Crystal & Symmetry & Functional & Result \\
\hline
GdI₃ & C2/m & r2SCAN+rVV10 & maximum sphere-projected spin moment 7.01 μB \\
SrAg₂O₂ & I4₁/amd & r2SCAN & hole effective mass in the ab plane 1.2 m_0; m*h,∥c 2.8 m_0 \\
Ag₇Au₂ & P6̄2m & r2SCAN & CIE 1976 lightness 97; a* value -5; CIELAB b* (+ yellow, − blue) 14; CIELAB chroma C* 14 \\
Sr₃Pt₂Sn₇ & Cmmm & r2SCAN & computed E_gap 0.00 eV \\